{"formula": "Au2InSn", "sg": "P-3m1", "case": "2 + 2 superlattice", "xc": "r²SCAN", "density [g/cm³]": 11.57, "mean distance to the nearest neighbour [Å]": 2.826, "lattice constant a [Å]": 4.298, "lattice constant c [Å]": 11.26, "mean distance from Sn to its 6 nearest neighbours [Å]": 2.857, "mean distance from In to its 6 nearest neighbours [Å]": 2.848}
{"formula": "VNbTe₄", "sg": "P-3m1, No. 164", "case": "(3,3) superlattice", "xc": "rev-vdW-DF2", "density [g/cm³]": 7.066, "mean distance to the nearest neighbour [Å]": 2.751, "lattice constant a [Å]": 3.649, "lattice constant c [Å]": 40.00, "mean distance from Nb to its 6 nearest neighbours [Å]": 2.802, "mean distance from V to its 6 nearest neighbours [Å]": 2.700}
{"formula": "GeAsSe", "sg": "C2/m, No. 12", "measured": "GeAsSe (orthorhombic): density = 5.03 g/cm³ (calculated from X-ray cell)", "xc": "r2SCAN+D3(BJ)", "density [g/cm³]": 5.053, "mean distance to the nearest neighbour [Å]": 2.410, "lattice constant a [Å]": 11.49, "lattice constant b [Å]": 3.840, "lattice constant c [Å]": 6.764, "β of the conventional cell [°]": 93.78}
{"formula": "SnIn", "sg": "P-6m2, No. 187", "case": "(3,3) superlattice", "xc": "r²SCAN", "density [g/cm³]": 7.222, "mean distance from In to its 12 nearest neighbours [Å]": 3.371, "mean distance from Sn to its 12 nearest neighbours [Å]": 3.355}